Simulation summary

gas-phase TiCl4⁺ production via e⁻ + TiCl4(AsH3) → TiCl4⁺ + AsH3 + 2e⁻ | B2GP-PLYP-D3(BJ)//ωB97X-D3(BJ) (remark: not checked against measurements) | thermochemical reaction threshold ΔE(0 K) 11.45 eV
interstitial O in amorphous In-Ga-O with an In/Ga atomic ratio of 3/1, at a site where it rests at charge 0 as a peroxide ion, with O bonded to In at 2.13 Å, In at 2.32 Å, In at 2.38 Å, and O bonded to In at 2.14 Å, In at 2.15 Å | DFT (r2SCAN) (remark: a learned potential made the glass; not checked against measurements, and a related check on crystals missed; a single hole may be bound too weakly; one site in one model; includes a lasting rearrangement of the glass) | effective correlation energy U_eff -0.02 eV
an isolated pair of neutral C and Kr atoms, lowest electronic state found, relative to the separate atoms | scalar-relativistic CCSD(T) (remark: not checked against measurements) | interatomic potential energy U(r) at r = 0.4 Å 911.0 eV | interatomic potential energy U(r) at r = 0.45 Å 659.4 eV | interatomic potential energy U(r) at r = 0.5 Å 489.4 eV | interatomic potential energy U(r) at r = 0.6 Å 289.0 eV | interatomic potential energy U(r) at r = 0.7 Å 181.2 eV | interatomic potential energy U(r) at r = 0.8 Å 115.0 eV
diamond cubic Si in Fd-3m, Au on Si's site next to interstitial F, charge -1, spin 1/2, about Cs symmetry, nucleus: F with 1 Si at 1.63 Å, part of the defect, 2.67 Å from the atom with the most spin | DD-PBE0 on HSE06 geometries (remark: sensitive to the k-mesh) | Voronoi spin population of the atom 0.013 electrons